{"compound": "CuNi", "space_group": "Cmmm, orthorhombic", "method": "LAK", "remark": "doubtful: it includes the strain energy of another functional's geometry", "E − E(CuPt-type) [meV/atom]": 45.81}
{"compound": "Cu5Ni", "space_group": "C2/m, monoclinic", "system": "under biaxial strain of -1.5% in the (001) plane", "method": "LDA", "mean density of states in a window of roughly ±0.2 eV centred on EF [states/eV per atom]": 0.394, "ΔE vs. the undeformed cell [meV/atom]": 5.879, "average of the two in-plane principal stresses (tension taken as positive) [GPa]": -6.005}
{"compound": "CuNiTi", "space_group": "I4mm, tetragonal", "system": "uniaxially strained by -1% along [110]", "method": "EAM (force field)", "remark": "doubtful: it relaxed to a cell whose proportions differ from the given one's by over 8%", "ΔE vs. the undeformed cell [meV/atom]": 0.430, "stress along the uniaxial loading direction (positive for tension) [GPa]": -0.985}
{"compound": "rock-salt BiY", "space_group": "Fm-3m, cubic", "method": "PBE", "bulk elastic modulus [GPa]": 56}
{"compound": "MnZn3", "space_group": "Pm-3m", "method": "PBE", "mean density of states in a window of roughly ±0.2 eV centred on EF [states/eV per atom]": 0.499, "mean Fermi speed [10⁵ m/s]": 4.383, "spin polarization near the Fermi level [%]": 5.11, "maximum site-projected spin moment [Bohr magnetons]": 2.137, "measured": "MnZn3 (α): ordered moment 2.5 μB (for Mn, neutron diffraction)"}
{"compound": "MgAl2ZrO6", "space_group": "P4/mmm", "method": "PBEsol", "Voigt–Reuss–Hill shear modulus [GPa]": 121.7, "modulus of elasticity (Hill average) [GPa]": 306.0, "elastic modulus C11 [GPa]": 417.0, "elastic modulus C12 [GPa]": 105.3, "elastic modulus C13 [GPa]": 117.3}
{"compound": "ZnMg2O3", "space_group": "P-3m1, trigonal", "system": "under biaxial strain of +1% in the (0001) plane", "method": "PBEsol", "unit-cell edge length a [Å]": 3.512, "lattice parameter c [Å]": 12.67, "D_calc [g/cm^3]": 3.976, "mean nearest-neighbor separation [Å]": 2.028, "distance from oxygen to the closest atom in its first coordination shell [Å]": 2.028, "maximum first-shell O–neighbour separation r_max [Å]": 2.151}
{"compound": "Co7Mn", "space_group": "P4/mmm, tetragonal", "method": "PET-OMat-S (machine-learned potential)", "heat of formation [eV atom⁻¹]": 0.04}
{"compound": "VNb2HfC4", "space_group": "R3m, rhombohedral", "method": "PET-OMat-S (machine-learned potential)", "volume [Å3/atom]": 11.1}
{"compound": "hcp Cu", "space_group": "P63/mmc", "system": "-1.2% biaxial strain in the (11-20) plane", "method": "PBEsol", "mean density of states in a window of roughly ±0.2 eV centred on EF [states/eV per atom]": 0.319, "mean Fermi speed [10⁵ m/s]": 9.669, "ΔE vs. the undeformed cell [meV/atom]": 2.991, "average of the two in-plane principal stresses (tension taken as positive) [GPa]": -3.166}
{"compound": "NbScSr2O6", "space_group": "P4/mmm, tetragonal", "method": "TPSS", "remark": "doubtful", "directional harmonic mean hole mass ⟨1/mh*⟩⁻¹ [m_e]": 1.423}
{"compound": "ordered W0.25Mo0.75S2", "space_group": "P-6m2, hexagonal", "method": "LDA", "remark": "doubtful: it includes the strain energy of another functional's geometry", "heat of formation [eV atom⁻¹]": -1.07}